| Crystal | Space group | Case | Method | Remark | Result | observed |
|---|---|---|---|---|---|---|
| IrPtNi2GeSi3 | Pm | 2 + 2 superlattice | PBEsol | - | volume 13.5 Å³/atom | - |
| monoclinic SnPtSe2S2 | No. 10 | periodic 4/4 multilayer | rev-vdW-DF2 | - | mean electron effective mass 0.33 m_e | - |
| orthorhombic PbSi2Ge3 | No. 44 | - | optB86b-vdW | - | calculated band gap 0.00 eV | - |
| hexagonal FeTe | P63/mmc | - | SevenNet-l3i5 (machine-learned potential) | - | formation energy 0.00 eV/atom | - |
| WSeTe | - | sheet, bilayer, parallel stacking, Te over Se | vdW-DF | doubtful | electron affinity 4.77 eV | - |
| In2Te3 | - | sheet, two layers, parallel, Te over In | r2SCAN+D3(BJ) | - | density of states within about 0.2 eV of the Fermi level 0.435 states/eV per atom | - |
| orthorhombic InAlSbP | No. 25 | - | PBEsol | - | volume 26.9 Å³/atom | - |
| ZnHgS2 | Pmn21 | - | PBE | - | mean electron effective mass 0.10 m_e | - |
| trigonal Ti2NbVCr2N6 | No. 156 | periodic 1/1 multilayer | PET-OMat-S (machine-learned potential) | - | elastic Debye temperature 694.5 K | - |
| Ga2AlBN2As2 | Pc | 2 + 2 superlattice | SevenNet-l3i5 (machine-learned potential) | - | formation energy -0.21 eV/atom | - |
| rhodochrosite (manganese(II) carbonate) | - | - | LDA | not the ground state; doubtful: it includes the strain energy of another functional's geometry | formation energy -1.66 eV/atom | formation enthalpy -894.1 kJ/mol (rhodochrosite, 298.15 K) |
| Hg4S3Se | Amm2 | - | PBE | - | density 7.259 g/cm³; mean distance to the nearest neighbour 2.611 Å; lattice constant a 4.288 Å; lattice constant b 8.588 Å; mean distance from Hg to its 4 nearest neighbours 2.629 Å | - |
| Sb2SeTe2 | - | sheet, two layers, turned 180°, Se over a deeper Te | HSE06@PBE | - | calculated band gap 0.63 eV | - |
| Zn2STe | P-4m2 | - | PBEsol | - | density 5.185 g/cm³; mean distance to the nearest neighbour 2.425 Å; lattice constant a 4.046 Å; lattice constant c 5.681 Å; mean distance from Te to its 4 nearest neighbours 2.578 Å | - |
| trigonal ScAlB2N4 | No. 156 | periodic 2/2 multilayer | PBEsol | - | formation energy -0.92 eV/atom | - |
| YAuGe | P63mc | - | PBE | doubtful | density of states within about 0.4 eV of the Fermi level 0.192 states/eV per atom | - |
| trigonal tungsten sulfide selenide (WSeS) | No. 164 | periodic 2/2 multilayer | PBE+D3(BJ) | - | mean electron effective mass 0.50 m_e | - |
| Mg2CdZnSe2S2 | Cm | 4 + 4 superlattice | PBE | doubtful: it includes the strain energy of another functional's geometry | formation energy -0.87 eV/atom | - |
| SnSSe | - | sheet, bilayer, one layer rotated by 180°, Se directly above S | r2SCAN+D3(BJ) | doubtful | electron affinity 5.67 eV | - |
| monoclinic TaNbPSbS2 | No. 8 | periodic 1/1 multilayer | PBEsol | doubtful: the average over energy may be far from the value at the Fermi level itself, and can even change the other way | density of states within about 0.4 eV of the Fermi level 0.405 states/eV per atom | - |
| monoclinic Ga4PAsBiSb | No. 8 | periodic 1/1 multilayer | r2SCAN | - | mean distance from Sb to its 4 nearest neighbours 2.606 Å; mean distance from Bi to its 4 nearest neighbours 2.668 Å | - |
| Ga2SeS | - | sheet, two layers, turned 180°, S over Ga | HSE06@PBE | - | calculated smallest direct gap 2.595 eV | - |
| monoclinic HfZrSe2Te2 | No. 12 | periodic 2/2 multilayer | r2SCAN+D3(BJ)-ATM | - | density of states within about 0.4 eV of the Fermi level 0.169 states/eV per atom | - |
| trigonal MgCdZn2S4 | No. 156 | periodic 1/1 multilayer | mBJ | - | mean electron effective mass 0.29 m_e | - |